Zr2MnRh [P4/mmm] | DFT (r2SCAN) | volume: 18 Å³/atom
Sc6NiRh2 [Fmmm] | DFT (r2SCAN) | magnetic moment: 0.4 μ_B/atom